First-principles data

a single Ta adatom on bare RuAl(110); rev-vdW-DF2; shortest distance to an Ru atom at the transition state of the lowest-barrier hop: 2.25 Å; adatom height at the transition state of the easiest hop, relative to the clean surface's outermost atom: 1.74 Å; q$_{Bader}$ at the saddle point of the easiest hop: 0.24 e; unsigned Hirshfeld spin moment of the adatom in the transition state for the easiest hop: 0.00 μB